First-principles data

amorphous InGaZnO4 with a low mass density of 5.53 g cm⁻³, O atom (bonded to 1 Ga and 3 Zn; 3.91 Å from the defect) at an O vacancy (charge +2; the missing O was bonded to 1 In, 1 Ga and 1 Zn; nearest metals Ga at 2.0 Å, Zn at 2.1 Å, In at 2.3 Å, Ga at 2.6 Å and Ga at 3.3 Å)
functional: LAK on r2SCAN geometries
remark: such values missed their lab check; a learned potential made the glass; includes a lasting rearrangement of the glass
¹⁷O quadrupolar coupling constant C_Q: -3.83 MHz